AlCo₃S₄ (space group I4̄2m, #121) | DFT-r2SCAN | formation energy -0.71 eV per atom
InPd₃AuNi (space group P6̄m2, #187) | PET-OMat-S (machine-learned potential) | shear modulus (Hill average) 29.54 GPa | Young's modulus (Hill average) 82.90 GPa | elastic constant C11 215.2 GPa | elastic constant C12 142.0 GPa | elastic constant C13 73.23 GPa | elastic constant C33 276.6 GPa